- wurtzite GaN with Sr on 8.33% of the cation sites and Sn on 8.33% of the cation sites, stress-free, one quasi-random Ga40Sr4Sn4N48 cell: hybrid DFT (HSE06) (remark: not checked against measurements) piezoelectric coupling coefficient k_t^2 1.7 %
- Al3Ir [P63/mmc], unsupported Ø 0.95 nm nanowire with [2-1-10] axial orientation, made, 20 atoms per repeat, as Al15Ir5, 300 K, current along the wire: DFT (r2SCAN) (remark: not checked against measurements; another spin state competes) Sharvin conductance 4.14 G₀, G_ballistic/A 0.449 ×10¹⁵ S/m², ratio of ballistic conductance per cross-sectional area to that of the bulk 1.91, σ/σ_bulk in the constant relaxation time approximation with τ = τ_bulk 1.26
- the third transition state in the aqueous cleavage of the Hf-O bond of Hf(OH)3-OHf(OH)3 (a cluster model of HfO2) by F⁻, 2 further explicit waters, etchant at 1 mol/L, a path on which the metal first binds the new group; at this point: Hf-O breaks and H transfer: B3LYP-D4/C-PCM Hf–O_LG distance (LG: leaving group) 3.108 Å, imaginary frequency magnitude 81 cm⁻¹
- isolated Cr(ads) at step B (triangular microfacet) of Hf(0001): transition-state theory on RPBE with PBEsol's prefactor (remark: the same calculation in r2SCAN+rVV10 missed its lab check on barriers; the search for paths was incomplete; a saddle lies slightly off the traced path; the prefactor is assumed, and may be tenfold off) single-path rate of adatom descent at the step via atomic exchange at 25 °C 11 s⁻¹, single-path rate of adatom descent at the step via atomic exchange at 100 °C 2000 s⁻¹, single-path rate of adatom descent at the step via atomic exchange at 250 °C 730000 s⁻¹, single-path rate of adatom descent at the step via atomic exchange at 400 °C 2e+07 s⁻¹